the reaction 5 MoI4(g) + 8 SiH3CH3(g) → Mo5Si3(s) + 5 SiI4(g) + 8 H2(g) + 8 CH4(g) by ωB97M-V with measured sublimation enthalpies and rev-vdW-DF2's formation energy of the solid (remark: this method missed its lab check) => reaction enthalpy at 298 K -19.17 eV
β-Ga2O3 [C2/m], Be on Ga's site next to Zr on Ga's site, in its lowest form at each charge by DD-r2SCAN (remark: not checked against measurements) => lowest principal value of the elastic dipole (positive if it expands the crystal) (charge 0) -2.1 eV, middle principal value of the elastic dipole (positive if it expands the crystal) (charge 0) 0.1 eV, highest principal value of the elastic dipole (positive if it expands the crystal) (charge 0) 0.6 eV
(101) face of alpha-cristobalite SiO$_{2}$ carrying 4.9 hydroxyls per square nanometre as single silanols, C atom (in C6H17N3Zr; bonded to 2 H, N and Zr) of the adsorbed product of the step O-Zr(NMe2)3* + O → O-Zr(NMe2)2(NMeCH2)* + OH (earlier: Zr(NMe2)4 binds at O-H and loses NMe2 as HNMe2), adsorbed at a surface density of 0.61 × 10¹⁴ per cm² by r2SCAN ΔSCF on r2SCAN+rVV10 geometries (remark: its lab check passed, but had no case like this; the product may have lower forms; less sure, as electrons probably drifted into a level that the hole pulls down) => core-level C 1s binding energy (from the vacuum level of the adsorbate-free surface, calibrated to one measured line) 289.67 eV
W(110) (clean surface), I atom (in I3Ti; bonded to Ti, and to 3 W of the surface; one of 2 alike) of reacted TiI4 (split into I3Ti (on W) and I (on W)), adsorbed at a surface density of 0.88 × 10¹⁴ per cm² by r2SCAN ΔSCF on r2SCAN+rVV10 geometries (remark: not checked against measurements; other products may be lower) => core-level I 3d5/2 binding-energy shift (relative to I bonded to Ti in gaseous titanium tetraiodide, after adding the adsorbate-free surface's work function) -0.77 eV, initial-state part of the I 3d5/2 shift (relative to I bonded to Ti in gaseous titanium tetraiodide, after adding the adsorbate-free surface's work function) 1.58 eV, final-state (screening) part of the I 3d5/2 shift (relative to I bonded to Ti in gaseous titanium tetraiodide, after adding the adsorbate-free surface's work function) -2.35 eV
SiH2(NEt2)2 adsorbed on bare Pd(111), molecular adsorption, coverage 0.61 nm⁻² by r2SCAN+rVV10 (remark: at best metastable, as a reacted form is lower in r2SCAN+rVV10) => deformation energy of the surface 0.01 eV, deformation energy of the adsorbate 0.21 eV, interaction energy of the deformed adsorbate and surface -1.94 eV, nonlocal dispersion term of the adsorption energy -0.94 eV
(2×1)-reconstructed Si(100) surface with each dimer atom capped by one F, surface F atom (bonded to Si, and to Hf of the adsorbate; 0.1 Å above the adsorbate-free surface's top heavy atom) beside intact adsorbed HfCp(NMe2)3, adsorbed at a surface density of 0.85 × 10¹⁴ per cm² by r2SCAN+rVV10 (remark: partly dissociated, with a bond stretched by over 18%; at best metastable, as a reacted form is lower) => bond length F-Si 1.91 Å, bond length F-Hf (to the adsorbate) 2.28 Å
tetragonal ZrO$_{2}$:Sr,Ta (P42/nmc, 6.25% Sr and 12.5% Ta relative to all cations), zero pressure, one Zr$_{26}$Ta$_{4}$Sr$_{2}$O$_{64}$ SQS by HSE06 on r2SCAN+rVV10 geometries (remark: not checked against measurements; the tetragonal cell is distorted, and is tetragonal only on average) => highest filled level relative to the polar Pca21 phase's (aligned at the anions) -0.03 eV, lowest empty level relative to the polar Pca21 phase's (aligned at the anions) 0.21 eV
slab model of the tetragonal Hf$_{0.5}$Zr$_{0.5}$O$_{2}$ (001) surface (P42/nmc, free-standing, 6 cation layers), 4 H$_{2}$O adsorbed on each side of the slab per 26 Å² cell, Hf and Zr on alternating planes, indexed to a 3.6 × 3.6 × 5.2 Å bulk cell by one-shot HSE06 on r2SCAN+rVV10 orbitals and geometries (remark: this method missed its lab check; it may have no barrier to the lower form; some molecules are loosely bound and turn easily; sensitive to the arrangement of H; only metastable; the k-mesh can miss a band edge) => ionisation energy (from the bulk band edge, face with the higher vacuum level) 8.30 eV, ionisation energy (from the bulk band edge, face with the lower vacuum level) 8.21 eV
O interstitial near the interface of SiO$_{2}$ and Si$_{0.75}$Ge$_{0.25}$(001) strained to Si, 0.1 Å into the Si0.75Ge0.25 from interface 1, bonded to 2 Si at charge 0, bonded to 2 Si at charge -2, Fermi level at the VBM of Si0.75Ge0.25, against O2 molecules by HISS (remark: one site in one model; its rebonding leaves an atom further out short of a bond; not checked against measurements) => formation energy (charge -1) -0.35 eV, formation energy (charge -2) 0.79 eV
ZrF$_{4}$ (amorphous), reaction Zr(OCH3)2* + 2 F* → Zr vacancy + ZrF2(OCH3)2(g) at a top Zr atom (originally bonded to 6 F), A = 1.39 nm² per surface cell by r2SCAN+rVV10 (remark: not checked against measurements; one site of one small amorphous model) => desorption energy of the etch product 3.56 eV
rock-salt ZrN [Fm-3m], S on Zr's site by GGA-PBEsol (remark: not checked against measurements) => lowest principal value of the elastic dipole (positive if it expands the crystal) 8.9 eV, middle principal value of the elastic dipole (positive if it expands the crystal) 8.9 eV, highest principal value of the elastic dipole (positive if it expands the crystal) 10.2 eV
amorphous In-Ga-Zn-O (In:Ga:Zn = 1:4:1), O atom (bonded to 3 Ga at 1.85 to 1.99 Å), pristine, quenched model 5 by r²SCAN (remark: such values missed their lab check; a learned potential made the glass) => quadrupole coupling C_Q of ¹⁷O 4.79 MHz, field-gradient asymmetry η 0.26
hafnon (hafnium silicate), missing oxygen atom adjacent to a fluorine dopant on an oxygen site, charge -1, atom: O with 1 Si at 1.75 Å and 2 Hf at 2.10 to 2.21 Å, 4.8 Å from the defect by PBEsol ΔSCF on r2SCAN geometries (remark: such values missed their lab check) => core-level O 1s binding-energy shift (relative to the perfect crystal) -1.06 eV
gas-phase protolysis Nb((CH3)3CN)(N(CH3)2)3 + CH3OH → Nb((CH3)3CN)(N(CH3)2)2(CH3O) + HN(CH3)2 by transition-state theory with Eckart tunneling on ωB97M-V//ωB97X-D3(BJ) (remark: this method missed its lab check on rates; overstated, as the saddle lies below the reactants) => log10 of the rate constant in cm³ molecule⁻¹ s⁻¹ (100 °C, high-pressure limit) -12.1, log10 of the rate constant in cm³ molecule⁻¹ s⁻¹ (200 °C, high-pressure limit) -12.7, log10 of the rate constant in cm³ molecule⁻¹ s⁻¹ (300 °C, high-pressure limit) -13.0, log10 of the rate constant in cm³ molecule⁻¹ s⁻¹ (400 °C, high-pressure limit) -13.2
clean (101)-oriented anatase-type TiO$_{2}$ surface, surface Ti atom (bonded to 5 O, and to O of the adsorbate; 0.7 Å below the adsorbate-free surface's top heavy atom) beside intact adsorbed iPrOH, adsorbed at a surface density of 0.86 × 10¹⁴ per cm² by r2SCAN ΔSCF on r2SCAN+rVV10 geometries (remark: its calibration, in a metal, may not carry over; less sure for a transition metal in a compound) => core-level Ti 2p3/2 binding energy (from the vacuum level of the adsorbate-free surface, calibrated to one measured line) 463.44 eV
SiMe3(NMe2) adsorbed on bare diamond(100), with symmetric dimers (2×1), molecular adsorption, coverage 0.99 nm⁻² by r2SCAN+rVV10 (remark: a lower magnetic state wasn't used; at best metastable, as a reacted form is lower in r2SCAN+rVV10) => net Bader charge on the adsorbate 0.04 e, vacuum level shift on adsorption -0.43 eV
C$_{2}$H$_{6}$* → C$_{2}$H$_{5}$* + H* on Si-terminated HfSi(210) (b < c < a) by r2SCAN+rVV10//rev-vdW-DF2 (remark: the same calculation in rev-vdW-DF2 missed its lab check) => activation barrier from the adsorbed reactant 1.16 eV, energy of the transition state relative to the gas-phase reactant 0.67 eV
NH$_{2}$/NH-terminated β-Si$_{3}$N$_{4}$(0001) (6.0 NH$_{2}$ nm⁻², 6.0 NH nm⁻²), gain peak (mostly the antisymmetric N-H stretch of weakly hydrogen-bonded NH2 bonded to Hf and Si) in the infrared difference spectrum (after less before, reacting groups only, field normal to the surface, 20 cm-1 line width) of the step N-H* + N-Hf(NH2)3* → (N)2Hf(NH2)2* + NH3 (earlier: HfCl4 binds at N-H and loses Cl as HCl, then NH3 replaces the grafted group's Cl with NH2, releasing HCl (three times)), A$_{cell}$ = 1.5 nm² by r2SCAN+rVV10 (remark: such values missed their lab check in r2SCAN+rVV10; the product may have lower forms) => harmonic wavenumber 3503 cm-1
monoclinic hafnia [P2$_{1}$/c, no. 14], hydrogen at an interstitial site adjacent to a tin dopant on a hafnium site, N↑ − N↓ equivalent to 0 μB at q = -1 and 1 μB at q = -2, higher-lying local minimum at q = -1 by HSE06 (remark: one charge is never the lowest (negative U); the pair isn't bound at some charges; the host also self-traps holes; such energies were too low in their lab check) => vertical emission energy if radiative (hole capture at charge -2) 3.51 eV
a-InZnO (In:Zn = 5:1), O atom (bonded to 3 In at 2.08 to 2.20 Å), pristine, quenched model 7 by r²SCAN (remark: such values missed their lab check; a learned potential made the glass) => quadrupole coupling C_Q of ¹⁷O 3.35 MHz, field-gradient asymmetry η 0.70
O interstitial in low-density amorphous InGaZnO$_{4}$ (5.53 g/cm³), at a site where it rests at charge 0 as a peroxide ion, with O bonded to Zn at 1.89 Å, In at 2.10 Å, and O bonded to Ga at 1.88 Å, Zn at 2.13 Å by r²SCAN (remark: a learned potential made the glass; not checked against measurements, and a related check on crystals missed; a single hole may be bound too weakly; one site in one model) => transition level below conduction band (-1/-2) 0.57 eV, transition level above valence band (-1/-2) 0.68 eV
interstitial O atom in the subsurface layers of the Si/Ti-terminated Ti$_{5}$Si$_{3}$(0001) slab, 4.2 O/nm² adlayer (2 per cell), weakest-bound atom placed in its most stable position at most 2.15 Å beneath the surface, all others adsorbed by RPBE on rescaled rev-vdW-DF2 geometries (remark: the same calculation in rev-vdW-DF2 missed its lab check on pure metals) => energy relative to O on the surface -1.05 eV
a-GaZnO (Ga:Zn = 1:2), O atom (of those within 4 Å) whose 1s level changes most at an O vacancy (charge +2) by r2SCAN ΔSCF (remark: not checked against measurements; a learned potential made the glass; most sites include a lasting rearrangement of the glass) => scatter (1σ) of the core-level O 1s binding-energy shift (over 31 sites) 0.53 eV
GeSe$_{2}$ in the amorphous state, one H2 molecule by rev-vdW-DF2 on r2SCAN+rVV10 geometries (remark: not checked against measurements; a learned potential made the glass) => solution energy at the lowest site (from the free gas, negative if bound, median over 5 cells) -0.13 eV